First-principles data

Formula & Symmetry & Functional & Energy of mixing from CaF2 and CdF2 in the Fm-3m structure [meV/atom] \\
\hline
CaCdF4 & P4/mmm & HISS+SOC & 1.923 \\